- monoclinic zirconium(IV) oxide (space group No. 14), Ga(Zr)-V(O) associate, charge +2, spin 1/2, on the O site with 3 Zr at a mean 2.09 Å, about C1 symmetry, nucleus: Zr with 7 O at 2.04 to 2.30 Å, 4.47 Å from the atom with the most spin: PBEsol on HSE06 geometries ⁹¹Zr quadrupole coupling constant CQ -24.8 MHz, Voronoi spin population of the atom 0.001 electrons